First-principles data

Formula; Symmetry; Functional; Result
Sr2YMoO6; C2/m, No. 12; r2SCAN+U; "average partial charge on strontium by Bader partitioning 1.62 e; average partial charge on yttrium by Bader partitioning 2.19 e; average partial charge on molybdenum by Bader partitioning 2.67 e; average partial charge on oxygen by Bader partitioning -1.35 e"
C19H16ClNO3; P2_1, No. 4; r2SCAN+rVV10 shifted to the HSE06 gap; "direct-transition absorption onset at α = 1 × 10⁴ cm⁻¹ 3.23 eV; calculated onset energy in excess of the band gap E_g 0.08 eV; direct-transition absorption onset at α = 10 × 10⁴ cm⁻¹ 3.28 eV; direct optical absorption coefficient α at λ = 589 nm 0.00 per μm; η_max of an ideal 0.5 μm thick solar cell (direct transitions only) 2.5 %"
AuTlSb; Pna2_1, No. 33; r2SCAN+rVV10; bulk resistivity times mean free path along the axis where the product is largest 87.5 ×10⁻¹⁶ Ω m²
CeYBr3; C2/m; r2SCAN+rVV10; "hole eff. mass (b direction) 1.6 mₑ; hole mass 2° off the a-axis 3.9 mₑ; m_h* (2° from c*) 38 mₑ"